DFT results

InNb8(100) surface (I4/mmm, No. 139), 19.7 Å film; PBEsol; workfunction: 3.98 eV
Ag3Pt (Pm-3m, No. 221); r²SCAN+SOC; near-Fermi-level density of states (DOS, window half-width ≈ 0.4 eV): 0.334 states/eV per atom
RbKCa2Sb2 (P4mm, No. 99), neutral rubidium-on-potassium antisite defect, pure-element reservoirs, 24-atom supercell; MACE-MPA-0 (machine-learned potential); formation enthalpy: -0.02 eV
ZrTi2PdO (I4/mcm); SCAN+rVV10; near-Fermi-level density of states (DOS, window half-width ≈ 0.4 eV): 0.756 states/eV per atom
IrFeV6 (Pm-3, No. 200), Co_{Fe} center, 1 in 4; HSE06; near-Fermi-level density of states (DOS, window half-width ≈ 0.4 eV): 0.447 states/eV per atom
SnGaIr2Sr (Cmme, No. 67), Bi_{Sn} center, 1 in 6; r²SCAN+SOC; near-Fermi-level density of states (DOS, window half-width ≈ 0.4 eV): 0.447 states/eV per atom
ZnPdLa (Pnma, No. 62); SOGGA; near-Fermi-level density of states (DOS, window half-width ≈ 0.4 eV): 0.661 states/eV per atom
BaIrGe (P4/nmm), (100) surface, 8.4 Å film; r2SCAN; γ_surf: 0.78 J m⁻²
Ni4Mo3Ta3Ru6 (Fmm2, No. 42); r2SCAN; average distance from Ta to its 12 nearest neighbors: 2.759 Å
LaAgOSe (P4/nmm), neutral He interstitial, 32-atom cell; DD-r²SCANH; computed largest gap near E_F: 2.677 eV; computed energy separation between the highest filled and lowest empty states: 2.677 eV
Sc2SbTe(11-20) surface (R-3m, No. 166), 4.1 Å film; r²SCAN+SOC; workfunction: 3.60 eV
ordered Hg0.5Zn0.5S, slab cut parallel to the (11-20) plane, about 8 Å thick (on the ordered crystal's own axes); PBEsol+D3(BJ); EA: 4.46 eV
ordered Al0.25In0.5Ga0.25P0.75Sb0.25 (Pm, No. 6); vdW-DF3-opt1; computed band gap E_g: 0.33 eV
CuAl2-type NiTa2, Pt_{Ni} center, 1 in 8; LDA (remark: doubtful: it includes the strain energy of another functional's geometry); substitution energy: -0.52 eV
Tl3SbAs2Te6 (C2/m, No. 12); SOGGA; alloy formation enthalpy from the R-3m parent compounds TlAsTe2 and TlSbTe2: 4.656 meV/atom
RhZrAs(10-10) surface (P-62m, No. 189), 11.5 Å film; r2SCAN (remark: doubtful: the cell's symmetry or starting geometry may have kept it from a lower structure); workfunction: 3.48 eV
InAl4P4As (Imm2); MACE-MPA-0 (machine-learned potential); min. optical phonon freq. at Γ (imag. as negative): 63.84 cm-1
TaTiScO6(100) surface (P42nm, No. 102), 4.7 Å film; HSE06; IP: 8.99 eV
Au4Ag3 (Immm), (110) surface, 11.7 Å film; PBEsol; workfunction: 4.98 eV
PbMgBr4 (P2/m, No. 10), 2D form, 2 layers; rVV10; hole effective mass (harmonic mean over directions): 0.872 m_e
CoIr(10-11) surface (R-3m, No. 166), 6.8 Å film; PBEsol; γ_surf: 2.81 J m⁻²
NbTiCAs (P-3m1, No. 164); PET-MAD-S 1.6 (machine-learned potential); C44: 152.9 GPa; ν_H: 0.215; longitudinal wave speed c_L in a polycrystal: 6.904 km s⁻¹; isotropic aggregate V_S: 4.161 km s⁻¹; elastic Debye temperature θ_D: 570.5 K
Bi2Ni(001) surface (Pa-3, No. 205), 9.7 Å film; HISS; near-Fermi-level density of states (DOS, window half-width ≈ 0.2 eV): 0.398 states/eV per atom
PdSbF6(001) surface (Fm-3m, No. 225), 4.2 Å film; WC (remark: doubtful: this method may have relaxed the cell to another structure than the given one); γ_surf: 0.20 J m⁻²